orthorhombic ordered Hf0.5Zr0.5O2 (space group #59), +1.5% biaxial strain in the (001) plane, other dimensions held | PET-OMAD-S (machine-learned potential) | energy relative to the unstrained cell: 8.739 meV/atom | mean in-plane stress, positive in tension: 8.303 GPa
Cd2Zn2Se3Te (space group Cm), -1.5% biaxial strain in the (001) plane | GGA-PBEsol | energy relative to the unstrained cell: 2.835 meV/atom | mean in-plane stress, positive in tension: -1.094 GPa